DFT results

At the RPBE//rev-vdW-DF2 level, an adlayer of CH3 on Si-terminated CoSi2(111) (1.12 nm² cell) (remark: not checked against measurements; the surface itself rearranges; at best metastable in rev-vdW-DF2; a forced packing, past saturation) shows a ΔE_ads per adsorbate (mean, 13.5 nm^-2, negative = exothermic) of -0.49 eV.